Simulation summary

At the MACE-MPA-0 (machine-learned potential) level, Nb4Ag (Fmmm) shows a B_0 of 167 GPa.
According to HISS, Te (Pm-3m) has a N(E) within ~0.2 eV of E_F of 0.500 states/eV per atom and an average Fermi velocity of 17.50 10⁵ m/s.
According to BEEF-vdW, MgCdHg2S4 (P4mm) has a V/N of 21.3 Å³/atom.
According to r²SCAN, the indium zinc iodide InZnI3 (C2/m, #12) (remark: doubtful: it includes the strain energy of another functional's geometry) has a formation enthalpy of -0.75 eV atom⁻¹.